{"compound": "PbSrNa2I6", "space_group": "R3", "method": "r²SCAN+D3(BJ)", "remark": "doubtful: it includes the strain energy of another functional's geometry", "E_f [eV per atom]": -1.62}